DFT results

Si–O bond cleavage in SiF$_3$-OSiH$_3$ (SiO$_2$ cluster model) by HF with H$_3$PO$_4$ in aqueous solution, 3 further explicit waters, etchant at 1 mol/L, its parts already together, associative path | ωB97M-V/C-PCM//B3LYP-D4 (remark: this method missed its lab check) | Gibbs energy of the fourth transition state relative to the separated reactants (Si-O breaks and H transfer, 25 °C): 44.8 kJ/mol | Gibbs energy of the product complex relative to the separated reactants (25 °C): 35.1 kJ/mol
F⁻-induced Si–O bond scission in the SiO$_2$ model cluster Si(OSiH$_3$)F$_2$-OSiH$_3$ in water, 3 further explicit waters, etchant at 1 mol/L, associative path | LC-ωPBE-D3(BJ)/SMD//B3LYP-D4 (remark: this method missed its lab check) | Gibbs energy of the fourth transition state relative to the separated reactants (Si-O breaks, 25 °C): 42.5 kJ/mol | Gibbs energy of the product complex relative to the separated reactants (25 °C): 8.6 kJ/mol
HF-mediated Si–N bond cleavage in the Si(NH$_2$)$_2$F-NHSiH$_3$ cluster model of SiN_x in water, 3 further explicit waters, etchant at 1 mol/L, associative path | PBE0-D3(BJ)/SMD//B3LYP-D4 (remark: this method missed its lab check; in ωB97M-V/SMD it lies below a neighboring minimum, so is no barrier from that side) | Gibbs energy of the fourth transition state relative to the separated reactants (H transfer, 25 °C): -42.4 kJ/mol
the aqueous cleavage of the Si-N bond of SiF3-N(SiH3)2 (a cluster model of silicon nitride) by HF2⁻ with NH4⁺, 3 further explicit waters, etchant at 1 mol/L, its parts already together, associative path | r2SCAN-D4/SMD//B3LYP-D4 (remark: this method missed its lab check) | Gibbs energy of the fourth transition state relative to the separated reactants (Si-N breaks, 25 °C): -51.1 kJ/mol | Gibbs energy of the product complex relative to the separated reactants (25 °C): -74.0 kJ/mol